Simulation summary

Compound, Space group, Method, Calculated bandgap energy [eV]
La7Ni4Sb3Te6, P31m, HSE06, 0.77
La4Cu3RhO12, P21/c, HSE06, 1.04